DFT results

[HSE06 on r2SCAN geometries] reduced-density amorphous InGaZnO4 (ρ = 5.24 g cm⁻³), O atom (neighbours Ga at 1.80 Å (which has 4 O), Zn at 1.92 Å (4 O), In at 2.16 Å (5 O); 3.18 Å from the defect) at an O vacancy holding one H (charge +1; as H on metal; the missing O was bonded to 2 In, 1 Ga and 1 Zn; nearest metals Ga at 1.8 Å, Zn at 2.0 Å, In at 2.5 Å, In at 3.1 Å and In at 3.7 Å) (remark: such values missed their lab check; a learned potential made the glass): C_Q(¹⁷O) = -2.81 MHz, EFG asymmetry parameter η = 0.82